Simulation summary

Li$_{2}$YScC$_{2}$ (P$\bar{4}$m2) by DFT (r2SCAN) => magnetization M 0.0 Bohr magnetons per atom
Fe4Pd3Au (I4/mmm) by DFT (r2SCAN) => magnetization M 1.7 Bohr magnetons per atom
CuPtGe$_{2}$O$_{7}$ (Cmmm) by r2SCAN+U => magnetization M 0.0 Bohr magnetons per atom
Rb$_{2}$AgInSb$_{2}$ (Ibam) by r2SCAN+rVV10 => magnetization M 0.0 Bohr magnetons per atom
NbWO$_{4}$F$_{2}$ (P4/mmm) by optB86b-vdW => magnetization M 0.0 Bohr magnetons per atom
Ba6Sn2OS (P21/c) by DFT (r2SCAN) => magnetization M 0.0 Bohr magnetons per atom
Na$_{2}$PbNiO$_{4}$ (P4$_{1}$22) by r2SCAN+U => magnetization M 0.0 Bohr magnetons per atom
LuBiO3 (R3c) by DFT (r2SCAN) => magnetization M 0.0 Bohr magnetons per atom
Mg3Pb2 (R-3c) by DFT (r2SCAN) => magnetization M 0.0 Bohr magnetons per atom
Sc4N3 (I4/mmm) by DFT (r2SCAN) => magnetization M 0.0 Bohr magnetons per atom
Al$_{4}$SiCN$_{4}$ (Cmc2$_{1}$) by hybrid DFT (HSE06) => magnetization M 0.0 Bohr magnetons per atom
Cs$_{2}$NaInAs$_{2}$ (Ibam) by r2SCAN+rVV10 => magnetization M 0.0 Bohr magnetons per atom
NaZnAs (P4/nmm) by hybrid DFT (HSE06) => magnetization M 0.0 Bohr magnetons per atom
GeTeCl2 (P21/m) by r2SCAN+rVV10 => magnetization M 0.0 Bohr magnetons per atom
Cs$_{2}$Hf(O$_{2}$)F$_{4}$ (C2) by r2SCAN+rVV10 => magnetization M 0.0 Bohr magnetons per atom
FeCoGa (P-3m1) by DFT (r2SCAN) => magnetization M 1.3 Bohr magnetons per atom
Ba$_{2}$SrIr$_{2}$O$_{9}$ (Cm) by hybrid DFT (HSE06) (remark: the magnetic order is undecided) => magnetization M 0.0 Bohr magnetons per atom
Si$_{3}$BC$_{3}$N (R3m) by DFT (PBEsol) => magnetization M 0.0 Bohr magnetons per atom
CsBi$_{3}$Ge$_{2}$As$_{6}$O$_{24}$ (P$\bar{3}$) by DFT (r2SCAN) => magnetization M 0.0 Bohr magnetons per atom
ilmenite-type lithium tantalate by PBE0 => magnetization M 0.0 Bohr magnetons per atom
Rh4Si3As (Cmc21) by DFT (r2SCAN) => magnetization M 0.0 Bohr magnetons per atom
Ta$_{2}$V$_{4}$O$_{9}$ (P$\bar{3}$c1) by r2SCANh => magnetization M 0.0 Bohr magnetons per atom
Mg$_{3}$Rh$_{4}$Al (Im$\bar{3}$m) by DFT (r2SCAN) => magnetization M 0.0 Bohr magnetons per atom
ZnGa$_{2}$SiN$_{4}$ (I$\bar{4}$2m) by DFT (r2SCAN) => magnetization M 0.0 Bohr magnetons per atom